Calculated properties

PBEsol run on P42/nmc-phase HfO2 with 12.5% Y and 6.25% Si cation substitution, compensated by vacancies on 3.12% of the O sites, cell and ions relaxed to zero stress, single Hf26Y4Si2O62 SQS cell (remark: the same calculation in r2SCAN+rVV10 missed its lab check; the tetragonal cell is distorted, and is tetragonal only on average; the cell is held, and may deform if free) finished: mean static permittivity (at fixed strain) = 29.8, lowest principal static permittivity (at fixed strain) = 23.5, middle principal static permittivity (at fixed strain) = 28.6, highest principal static permittivity (at fixed strain) = 37.2
r2SCAN+rVV10 run on Si(001)-(2×1):H surface (termination intact outside the sites involved), band of the twist of SiH2 bonded to two Si (one mode per cell) at the reacting site before the step Cl* + H* → HCl(g) (with both atoms from the first of two neighbouring top atoms that aren't dimerised (SiH-Cl and SiH-H); each site atom also has an outer H), A_cell = 2.4 nm² (remark: not checked against measurements; this method's intensities are noisy on Si and Ge, and weak ones by twofold or more) finished: infrared intensity (per cell, field normal to the surface) = 0.4 km/mol
scalar-relativistic r2SCAN run on an isolated pair of neutral Mg and In atoms, lowest electronic state found, relative to the separate atoms (remark: not checked against measurements) finished: interaction energy (0.2 Å apart) = 10554.0 eV, interaction energy (0.25 Å apart) = 6489.4 eV, interaction energy (0.3 Å apart) = 4290.1 eV, interaction energy (0.35 Å apart) = 2994.0 eV, interaction energy (0.4 Å apart) = 2133.6 eV, interaction energy (0.45 Å apart) = 1535.1 eV
r2SCAN run on RhSi (Pnma), O interstitial defect, p(H2O) = p(H2) = 1 bar, assuming no compound formation (remark: not checked against measurements) finished: log10 of the solubility in O atoms per host atom (100 °C) = -36.9, log10 of the solubility in O atoms per host atom (400 °C) = -21.5, log10 of the solubility in O atoms per host atom (800 °C) = -14.2